Simulation summary

crystal, system, functional, remark, result
an isolated pair of neutral Br and Cs atoms, "lowest electronic state found, relative to the separate atoms", scalar-relativistic PBE0, not checked against measurements, V(r = 0.3 Å) 11136.3 eV; V(r = 0.35 Å) 7597.7 eV; V(r = 0.4 Å) 5237.6 eV; V(r = 0.45 Å) 3710.3 eV; V(r = 0.5 Å) 2725.5 eV; V(r = 0.6 Å) 1580.5 eV
bond-breaking step that turns adsorbed CH3CHO into adsorbed CH3CO plus hydrogen adatom on Ni/Si-terminated NiSi(111), -, rev-vdW-DF2, -, length of the breaking C-H bond in the transition state 1.67 Å; modulus of the imaginary harmonic frequency of the transition structure on a rigid slab 744 cm^-1; net atomic Bader charges summed over the adsorbate in the transition state -1.58 e; ZPVE correction to the forward barrier height -0.16 eV
wurtzite GaN with La on 8.33% of the cation sites, "(0001) film at -3% biaxial strain, one quasi-random Ga44La4N48 cell", PBEsol, not checked against measurements, piezoelectric coupling coefficient kt^2 0.7 %
glassy SiO2 of low density, "reaction Si-O + H2O → Si-OH + H-O of one molecule with one Si-O bond, attack on the Si of an SiO4 unit at one 1.63 Å bond chosen for a low saddle point, leaving O shared by 2 Si with a bridging angle of 125°", r²SCAN on r²SCAN+rVV10 geometries, "barely checked against measurements; the glass is a bond-switching model; probably about 0.2 eV too low, to judge by coupled cluster on molecules", energy of the activated complex relative to the free gas and the bare glass 0.56 eV; activation barrier ΔE‡ referenced to the molecule's most stable precursor state at the bond 0.95 eV
non-crystalline In–Ga–Zn oxide with [In]:[Ga]:[Zn] = 2:1:1, "O atom (bonded to 1 In, 1 Ga and 2 Zn; 2.91 Å from the defect) at an O vacancy (charge 0; the missing O was bonded to 1 Ga and 2 Zn; nearest metals Ga at 1.6 Å, Zn at 1.6 Å, Zn at 2.8 Å, Zn at 3.0 Å and Zn at 3.3 Å)", LAK on r²SCAN geometries, such values missed their lab check; a learned potential made the glass, ¹⁷O quadrupolar coupling constant C_Q 1.81 MHz
the gas-phase dissociative electron attachment e⁻ + i-C3F7I → CF3CICF3 + F⁻, parent molecule: heptafluoro-2-iodopropane, B2GP-PLYP-D3(BJ)//ωB97X-D3(BJ), not checked against measurements, 0 K thermochemical threshold energy 0.96 eV
amorphous TiO2 surface bearing 4.1 OH groups per nm², "reaction HfCl4 → HfCl4* (between the inhibitors) at a full inhibitor layer of trimethoxy(propyl)silane (bound by Si(nPr)(OMe)3 + H* → SiC5H13O2* + CH4O; 2.0 per nm²), supercell area of 1.46 nm²", r²SCAN+rVV10, not checked against measurements; one patch of a glass that a learned potential made; the top may be a constrained point on the way into the layer, ETS relative to the separated reactants -0.55 eV; ΔE‡ (from the adsorbed state) 0.96 eV
gas-phase GeBrI fragmenting into GeBr and atomic iodine, -, CCSD(T)//ωB97X-D3(BJ), not checked against measurements, BDE at 0 K 2.65 eV
Y in place of Ga at the 180° domain wall on (21-30) in wurtzite GaN, "an IDB* with a kink every 2½ cells, whose step moves those kinks, charge 0, one defect per 87 Å² of wall", r²SCAN+rVV10, -, "distance from Y to its nearest bonded neighbour at the lowest-energy domain-wall site 2.17 Å; Bader charge of Y at its most stable site at the domain wall 2.00 e; min. Y bond length (preferred domain) 2.18 Å; QB(Y), lower-energy domain 2.00 e"
exchange reaction MoOCl3(g) + AlH3(g) → MoH(O)Cl2(g) + AlH2Cl(g), -, ωB97M-V//ωB97X-D3(BJ), not checked against measurements, molar reaction enthalpy ΔrH at T = 298 K -82.2 kJ mol⁻¹; reaction free energy ΔG at 100 °C and 1 bar -87.2 kJ mol⁻¹; reaction free energy ΔG at 200 °C and 1 bar -89.0 kJ mol⁻¹; reaction free energy ΔG at 300 °C and 1 bar -90.9 kJ mol⁻¹; reaction free energy ΔG at 400 °C and 1 bar -92.8 kJ mol⁻¹
a-MoO3 with 4.1 OH/nm² (Mo native oxide model), "full inhibitor layer of ethanol (bound by EtOH + OH* → C2H5O* + H2O), A = 1.46 nm², θ = 3.4 molecules nm⁻²", r²SCAN+rVV10, one patch of a glass that a learned potential made, E_HOMO − E_vac of the slab -7.25 eV; LUMO energy of the slab relative to the vacuum level -5.17 eV
"aqueous conversion of [ZrF2(OH)2(H2O)2] (distorted octahedral, singlet) to [ZrF2(OH)2(H2O)3] (pentagonal bipyramidal, singlet)", balanced with H2O(l), r²SCAN-D4/SMD//B3LYP-D4 with no outer waters, not checked against measurements, "standard Gibbs energy change (ΔG°, 25 °C) 21.1 kJ mol⁻¹"